Simulation summary

Formula, System, Theory, Remark, Energy difference from the polar phase [meV per 10-atom cell]
single CuInP2S6-type layer of AgGaP2S6, "paraelectric reference structure, lattice constants of the ferroelectric phase", DFT-PBEsol, not checked against measurements; it has no polar well, 0.0